| crystal | symmetry | system | functional | calculated band gap [eV] |
|---|---|---|---|---|
| LaSeO | Cmce | - | vdW-DF2 | 0.70 |
| In3Ga2Te5 | I4/mmm | - | r2SCAN-L | 0.00 |
| MnPt2Se6 | C2/m | - | r2SCAN+rVV10 | 0.00 |
| KBaHgSb | F-43m | (110) surface, 5.8 Å film | N12-SX | 1.43 |
| Y3Fe4Ga4 | I-43m | (0 0 1) slab, 10.9 Å thick | hybrid DFT (HSE06) | 0.00 |
| FeCoZn | - | slab cut parallel to the (110) plane, ~10 Å thick, outermost Co replaced by Rh | hybrid DFT (HSE06) | 0.00 |
| InGeS3 | C2/m | sheet, 2 layers | HSE06+D3(BJ) | 1.58 |
| ZnMoN2 | P63mc | (11-20) slab, 4.3 Å thick | HSEsol | 0.68 |